RuTa3 (P4/mmm), -1.5% (001) biaxial strain; r2SCAN; perpendicular strain ε⊥ along the (001) normal 1.565 %
Ti2Sr2Sb2OF2 (I4/mmm), -1% (001) biaxial strain; r2SCAN; perpendicular strain ε⊥ along the (001) normal 1.099 %
FeSbO4 (I4_1md), -2.4% (001) biaxial strain; HSE06; perpendicular strain ε⊥ along the (001) normal 1.813 %
TaAu3Te4 (P-42m), +2% (001) biaxial strain; r2SCAN; perpendicular strain ε⊥ along the (001) normal -1.382 %
OsCuBa2O6 (I4/m), -3% (001) biaxial strain; PBEsol; perpendicular strain ε⊥ along the (001) normal 5.785 %
Cs2Sr2PAs (P4mm), -0.75% biaxial strain in the (001) plane; HSE06; perpendicular strain ε⊥ along the (001) normal 0.613 %
MgLi2SiS4 (I-4), -1% (001) biaxial strain; HSE06; perpendicular strain ε⊥ along the (001) normal 1.252 %
Nb5Te4 (I4/m), +0.5% (001) biaxial strain; r2SCAN; perpendicular strain ε⊥ along the (001) normal -0.466 %
GaCd2LiS4 (I-4), +3% (001) biaxial strain; HSE06; perpendicular strain ε⊥ along the (001) normal -3.863 %
CoPt6In (P4/mmm), -0.5% biaxial strain in the (001) plane; PBEsol (remark: not the ground state); perpendicular strain ε⊥ along the (001) normal 0.647 %
Al8W (I4/mmm), +1% (001) biaxial strain; r2SCAN; perpendicular strain ε⊥ along the (001) normal -0.963 %
B11 AuTi, +1% (001) biaxial strain; r2SCAN; perpendicular strain ε⊥ along the (001) normal -1.178 %
Pb4SbAsBr2 (I-4m2), +1.5% (001) biaxial strain; r2SCAN; perpendicular strain ε⊥ along the (001) normal -0.732 %
Ac2ZnO4 (I4/mmm), +1% (001) biaxial strain; HSE06; perpendicular strain ε⊥ along the (001) normal -0.819 %
Au3Sr4Sb (I4/mmm), +2% (001) biaxial strain; r2SCAN; perpendicular strain ε⊥ along the (001) normal -1.453 %
L10 PtCo (P4/mmm), +1.5% (001) biaxial strain; PBEsol; perpendicular strain ε⊥ along the (001) normal -1.623 %